intermetallic Sc4Hf (space group Cmmm)
functional: r2SCAN
NN Sc–Sc separation: 2.93 Å
dNN(Sc–Hf): 3.03 Å

MnPdSi (manganese palladium silicide) (space group Pnma)
functional: r2SCAN
logarithmic derivative of the magnetic moment with respect to volume: 0.86
inverse volume compressibility: 135 GPa

Co2FeV3(PO4)6 (space group P1)
functional: r2SCAN+U shifted to the HSE06 gap
calculated absorption threshold measured from the band-gap energy: 0.02 eV
E_onset (direct absorption, α = 10/μm): 1.59 eV
direct absorption coefficient at 589 nm: 0.80 per μm
ideal solar cell efficiency η (thickness L = 0.5 μm, direct absorption): 19.0 %

Pt12Cu3Ga (space group P4/mmm)
functional: r2SCAN
real part of the dielectric constant at a wavelength of 633 nm: -17
imaginary permittivity ε″ at 633 nm: 22

8H-SiC (space group P63mc)
functional: r2SCAN
density of states effective mass for electrons: 0.88 mₑ
effective conduction band density of states (300 K): 2.1e+19 per cm³
energy separation to the next conduction band: 0.08 eV
mh*: 1.2 mₑ
m*_DOS,h: 2.4 mₑ
Nv at 300 K: 9.3e+19 per cm³
experimental value: SiC (4H, P63mc): hole mass = 1 m_e (300 K)

SrMgCdBr6 (strontium magnesium cadmium bromide) (space group P-31c)
functional: r2SCAN+rVV10
E_form: -1.69 eV atom⁻¹

BiMnCr2O8 (bismuth manganese chromium oxide) (space group Cmmm)
functional: r2SCAN+U
modulus of the manganese nuclear quadrupole coupling e²Qq/h: 8.84 MHz
highest Mn NQR frequency: 2.59 MHz
principal component of the electric field gradient at the chromium site: -2.82 ×10²¹ V/m²
(Vxx − Vyy)/Vzz at the Cr site: 0.01
modulus of the chromium nuclear quadrupole coupling e²Qq/h: 10.2 MHz
highest Cr NQR frequency: 5.12 MHz

C13H8CuF3N2Se (space group C2/m)
functional: r2SCAN+rVV10 shifted to the HSE06 gap
calculated absorption threshold measured from the band-gap energy: 0.14 eV
E_onset (direct absorption, α = 10/μm): 2.42 eV
direct absorption coefficient at 589 nm: 0.57 per μm
ideal solar cell efficiency η (thickness L = 0.5 μm, direct absorption): 18.7 %

C18H12Br2MnN6 (space group P-1)
functional: r2SCAN+rVV10
dNN(C–H): 1.08 Å
dNN(C–N): 1.32 Å
dNN(Mn–N): 2.14 Å
dNN(Mn–Br): 2.47 Å

MgInGa6 (space group Pmm2)
functional: r2SCAN
g(EF): 0.35 per eV per atom

intermetallic La2AgGa4Al3 (space group P-4m2)
functional: r2SCAN
dNN(Ga–Al): 2.49 Å
dNN(Ag–Ga): 2.64 Å
dNN(La–Al): 3.34 Å

intermetallic RhCu6 (space group R-3m)
functional: r2SCAN
plasma frequency ωp: 4.76 eV
r.m.s. Fermi speed: 5.80 ×10⁵ m/s
product of electrical resistivity ρ and carrier mean free path λ: 13.1 ×10⁻¹⁶ Ω m²
lowest Drude plasma frequency: 3.92 eV
largest intraband plasma frequency: 5.13 eV
ρ0λ along the best axis: 11.4 ×10⁻¹⁶ Ω m²

intermetallic HfRhGa5 (space group P4/mmm)
functional: r2SCAN
Hf 5d electron count per atom (filled states): 3.3
mean energy of the filled hafnium 5d states measured from the Fermi level: -3.21 eV
Rh 4d electron count per atom (filled states): 8.4
mean energy of the filled rhodium 4d states measured from the Fermi level: -3.45 eV
Ga 4s electron count per atom (filled states): 1.0
mean energy of the filled gallium 4s states measured from the Fermi level: -7.20 eV

W3MoTe2Se4S2 (space group P3m1)
functional: r2SCAN+rVV10
g(EF): 0.062 per eV per atom

Ba2InRuO6 (barium indium ruthenium oxide) (space group Fm-3m)
functional: r2SCAN
bulk/shear modulus ratio: 1.80
longitudinal speed of sound: 6.22 km s⁻¹
shear-wave speed cs: 3.51 km s⁻¹
average sound velocity: 3.90 km s⁻¹
Debye temperature θD: 484 K
minimum lattice thermal conductivity κ_min: 1.3 W m-1 K-1

V3GeN (space group Cmcm)
functional: r2SCAN
volume: 11.7 Å^3/atom